| Compound | Symmetry | Theory | Volume [Å³ per atom] |
|---|---|---|---|
| ordered Sc0.125Ga0.875N | Cm, #8 | DFT (r2SCAN) | 11.7 |
| FeNi2Te | Cmcm | DFT (r2SCAN) | 15.2 |
| AgBi11Ta4O28 | P1, #1 | DFT (r2SCAN) | 14.9 |
| Cu2RhSiTe4 | I-42m | hybrid DFT (HSE06) | 26.5 |